Calculated properties

Task: estimate the r2SCAN result for Zr₄AlN₂(10-10) surface in #194.
Answer: surface energy 1.8 J/m2

Task: estimate the r²SCAN+rVV10 result for Cs₂KSbBr₆(111) surface in #225 (remark: perhaps lowered by a distortion).
Answer: surface energy 0.2 J/m2

Q: What does r2SCAN give for TmCuMo₂O₈(100) surface in #13?
A: The surface energy is 0.4 J/m2.

Q: What does r2SCAN give for Zr₄Re₂N(111) surface in #227?
A: The surface energy is 2.2 J/m2.

Task: estimate the r2SCAN result for LiMg₂₄Ni₇O₃₂(001) surface in #123 (remark: may be polar).
Answer: surface energy 1.1 J/m2

Q: What does r2SCAN give for Li₅InSn(10-11) surface in #160?
A: The surface energy is 0.6 J/m2.

Task: estimate the r²SCAN+rVV10 result for Pd₄Cu₃Sb(112) surface in #123.
Answer: surface energy 1.6 J/m2

Q: What does r2SCAN give for PtS(101) surface in #84?
A: The surface energy is 1.1 J/m2.

Task: estimate the r2SCAN result for Lu₈Y₇VO₂₄(100) surface in #164 (remark: may be polar).
Answer: surface energy 1.1 J/m2

Task: estimate the r2SCAN result for NaPd₃B(111) surface in #221.
Answer: surface energy 1.4 J/m2

Task: estimate the r²SCAN+rVV10 result for the (100) surface of CdGaSbSe in Pca21.
Answer: surface energy 0.5 J/m2

Q: What does r2SCAN give for the (0001) surface of Y18Cu6SnSi5S42 in R3 (remark: may be polar)?
A: The surface energy is 0.8 J/m2.

Q: What does r²SCAN+rVV10 give for the (0001) surface of Na2Ba2Mg15 in R-3m?
A: The surface energy is 0.7 J/m2.

Q: What does LDA give for Nb₅Ge(010) surface in #65?
A: The surface energy is 2.0 J/m2.

Q: What does r²SCAN+rVV10 give for BaRhAs₂(010) surface in #63?
A: The surface energy is 0.8 J/m2.

Task: estimate the r2SCAN result for Ca₇CuV₈O₁₆(13-1) surface in #5.
Answer: surface energy 1.2 J/m2

Q: What does r2SCAN give for Sr₄PI₅(20-1) surface in #12?
A: The surface energy is 0.2 J/m2.

Task: estimate the r2SCAN result for BaGaN(110) surface in #129.
Answer: surface energy 0.3 J/m2

Q: What does r2SCAN give for PbLaO(201) surface in #129 (remark: perhaps lowered by a distortion)?
A: The surface energy is 0.7 J/m2.

Task: estimate the r2SCAN result for Gd₈InAl₇O₂₄(1-10) surface in #2.
Answer: surface energy 1.6 J/m2

Task: estimate the r²SCAN+rVV10 result for Ba₂CdSb₂(011) surface in #36.
Answer: surface energy 0.6 J/m2

Q: What does r2SCAN give for W₂₄Mo₇Si(331) surface in #225?
A: The surface energy is 3.5 J/m2.

Q: What does r2SCAN give for hexagonal LiZnSb(10-11) surface in #186?
A: The surface energy is 0.6 J/m2.

Q: What does r2SCAN give for ilmenite LiNbO₃(0001) surface?
A: The surface energy is 0.3 J/m2.

Task: estimate the r2SCAN result for Cs₁₀As₂S₈ICl₃(001) surface in #8.
Answer: surface energy 0.1 J/m2

Task: estimate the r²SCAN+rVV10 result for Ba₂HfTiO₆(102) surface in #99.
Answer: surface energy 1.5 J/m2

Q: What does r2SCAN give for K₃AsSe₃(100) surface in #198?
A: The surface energy is 0.2 J/m2.

Q: What does r2SCAN give for RbK₃Li₁₂Si₄O₁₆(100) surface in #87?
A: The surface energy is 0.8 J/m2.

Task: estimate the r2SCAN result for Na₂ZnNb(PO₄)₃(100) surface in #9.
Answer: surface energy 0.7 J/m2

Q: What does r2SCAN give for LaMgAl₄(11-23) surface in #191?
A: The surface energy is 1.1 J/m2.

Q: What does r²SCAN+rVV10 give for Cd₂Pb₂As₃P(100) surface in #5?
A: The surface energy is 0.5 J/m2.

Q: What does r²SCAN+rVV10 give for the (110) surface of AlSiCN in Pmn21?
A: The surface energy is 2.7 J/m2.